Calculated properties

When HfV8Mo3 (P3m1) is calculated with HSE06 hybrid DFT, the D(E) averaged from about 0.4 eV below to about 0.4 eV above EF is 0.469 states/eV per atom. When a Pd_Au center in Mg₂AuAg (Fm3̄m) (1/16 substitution) is calculated with vdW-DF-cx (remark: doubtful), the D(E) averaged from about 0.4 eV below to about 0.4 eV above EF is 0.264 states/eV per atom. When the (100) surface of KCd₂F₅ (Immm) (5.2 Å slab) is calculated with HSE06 hybrid DFT, the electron affinity (EA) is 3.26 eV. When a neutral v_W center (site 2 of 2) in TiW₂MoAl₁₂ (Pmm2) (supercell of 32 atoms) is calculated with r2SCAN-L, the D(E) averaged from about 0.4 eV below to about 0.4 eV above EF is 0.345 states/eV per atom. We ran DFT-LDA on a Rh_Zn center in spinel ZnGa₂O₄ (1/4 substitution) and found that its net spin magnetisation per cell is 3 μ_B and its maximum site-projected spin moment is 2.075 μ_B. We ran r2SCAN meta-GGA on FeCoB2 (Pmc21) and found that its D(E) averaged from about 0.4 eV below to about 0.4 eV above EF is 0.451 states/eV per atom, its spin polarization near EF is -39.94 % and its maximum site-projected spin moment is 1.484 μ_B. We ran PET-OMat-S (machine-learned potential) on Ta₄FeZn (P4/mcc) and found that its C44 is 70.46 GPa, its ν (Hill average) is 0.346, its speed of sound (longitudinal, polycrystalline) is 4.274 km s⁻¹, its S-wave velocity of the polycrystalline material is 2.075 km s⁻¹ and its Debye temperature derived from elastic moduli is 273.5 K. When IrNi3B2 (C2/m) is calculated with SevenNet-l3i5 (machine-learned potential) (remark: doubtful: it relaxed to a cell whose proportions differ from the given one's by over 8%), the lowest Γ-point phonon frequency excluding acoustic modes (imaginary reported as negative) is 55.91 cm-1. In experiments on bulk Zr3N4 (cubic Th3P4 type, I-43d), the band gap is 1.6 eV (direct; spectroscopy combined with theory, soft X-ray spectroscopy). When the (11-20) surface of Zr3N4 (R-3m) (3.4 Å film) is calculated with HISS, the calculated VBM–CBM gap is 2.62 eV. We ran HISS on the (100) surface of RuCo2Ni2 (C2/m) (7.2 Å film) and found that its D(E) averaged from about 0.2 eV below to about 0.2 eV above EF is 0.226 states/eV per atom, its spin polarization near EF is 12.70 % and its maximum site-projected spin moment is 2.289 μ_B. We ran DFT-LDA on the (0001) surface of Co₂AlGe₂ (P3̄m1) (14.1 Å slab) and found that its D(E) averaged from about 0.2 eV below to about 0.2 eV above EF is 0.408 states/eV per atom. When MgHg5SeTe5 (Cm) is calculated with DFT (PBEsol), the GH is 13.54 GPa, the VRH Young's modulus is 36.67 GPa and the ν (Hill average) is 0.354. When Pb substituting for Si (4-fold site) in Ca2Ni4AlSi3 (C222) (1 in 9) is calculated with HSE06 hybrid DFT (remark: doubtful: the cells may differ in a second way, such as a distortion that only some of them made, so their differences needn't come from the stated change), the substitution energy is 1.11 eV. When the (112̄0) surface of YHfP₂ (R3̄m) (3.8 Å slab) is calculated with HSE06 hybrid DFT, the work function is 3.26 eV. We ran DFT (PBEsol) on a neutral Si_Sn center in SnSi₁₀C (Pm) (72-atom supercell, elemental reference states) and found that its defect formation energy is -0.51 eV. When a neutral Sn_Cd center in Cd₂SnBr₆ (C2/m) (36-atom supercell, elemental reference states) is calculated with r2SCAN meta-GGA (remark: doubtful: it includes the strain energy of another functional's geometry), the defect formation energy is 0.89 eV.